First-principles data

GGA-PBEsol gives Ti(Zr)[0] in ZrTiCSe (P63mc) (32-atom cell, chemical potentials of the pure elements) a ΔE_f of 0.40 eV. GGA-PBEsol gives Cu(i)[0] in ordered Sn0.375Ge0.25Si0.375 (Pmm2) (32-atom cell, chemical potentials of the pure elements) a ΔE_f of 1.20 eV. r²SCAN predicts that V(C)[0] (next to 3 Hf and 3 Nb) in Hf2NbC3 (P-3m1) (24-atom cell, chemical potentials of the pure elements) has a ΔE_f of 1.41 eV. AM05 gives a neutral Os vacancy in HfOsAs (P31m) (27-atom cell, from the pure elements) (remark: doubtful: it includes the strain energy of another functional's geometry) a ΔE_f of 0.34 eV. GAM predicts that V(Sc)[0] (site 3 of 3) in YSc3C2S2 (P3m1) (32-atom cell, chemical potentials of the pure elements) (remark: doubtful: it includes the strain energy of another functional's geometry) has a ΔE_f of 5.71 eV. GGA-PBEsol gives Mg(i)[0] in Mg2YSnN (P4/mmm) (30-atom cell, chemical potentials of the pure elements) a ΔE_f of 3.20 eV. PET-OMat-S (machine-learned potential) predicts that V(Ba)[0] (next to 3 Ir and 3 Zn) in Ba4IrCuZn2 (P-6m2) (32-atom cell, chemical potentials of the pure elements) has a ΔE_f of 1.82 eV. GGA-PBEsol gives In(i)[0] in ordered In0.125Ga0.375Al0.5N (P1) (32-atom cell, chemical potentials of the pure elements) (remark: doubtful) a ΔE_f of 9.36 eV.